Simulation summary

Formula & Space group & System & Functional & Remark & Aluminum-27 nuclear quadrupole coupling eQV_zz/h [MHz] & N↑ − N↓ in the atom's Voronoi cell [electrons] \\
\hline
alpha-Al2O3 & R-3c & N_{i} center, charge +2, spin 1/2, about C1 symmetry, nucleus: Al with 6 O at 1.79 to 2.13 Å, 2.91 Å from the atom with the most spin & DD-PBE0 on HSE06 geometries & a lower, rearranged state exists & 7.62 & 0.006 \\
wurtzite AlN & P63mc & interstitial O, charge -1, spin 1/2, about Cs symmetry, nucleus: Al with 4 N at 1.84 to 1.89 Å, 3.68 Å from the atom with the most spin, mean of 2 alike & DD-PBE0 on HSE06 geometries & this charge is never the stable one & -2.59 & 0.006 \\